r2SCAN meta-GGA gives the (10-10) surface plane of NiGaF$_6$ in R-3 (7.1 Å film) (remark: doubtful) a largest spin moment on one atom of 2.075 μB.

MACE-MPA-0 (machine-learned potential) predicts that YAu$_3$Ga$_2$ in C2/m has a shear modulus (Hill average) of 24.83 GPa, a Young's modulus (Hill average) of 68.13 GPa, a Poisson's ratio (Hill average) of 0.372, a longitudinal speed of sound in a polycrystal of 3.236 km/s, a transverse speed of sound in a polycrystal of 1.462 km/s and an elastic Debye temperature of 182.3 K.

PET-MAD-S 1.6 (machine-learned potential) predicts that HfZrPd$_2$Cu$_2$In$_2$ in P-4m2 has an energy of mixing from ZrPdCuIn and HfPdCuIn in the F-43m structure of -1.465 meV/atom.

r2SCAN meta-GGA gives the (010) surface plane of disodium peroxide in Immm (19.4 Å film) an electron affinity of 2.0 eV.